Computed values

PBEsol on r2SCAN+rVV10 geometries run on M-phase (P21/c) ZrO2 (001) film with 6 layers of metal ions and vacuum on both sides, (2×1) slab cell, clean, 2 Dy-for-Zr substitution and 1 V_O per 54 Å² surface unit cell, dopants at the slab centre (remark: not checked against measurements; includes the doped film's leaving its phase) finished: solution energy per dysprosium atom from bixbyite Dy2O3, releasing monoclinic ZrO2 = 0.124 eV per Dy, vacuum-level step change abs(ΔE_vac(doped) − ΔE_vac(undoped)) = 0.04 eV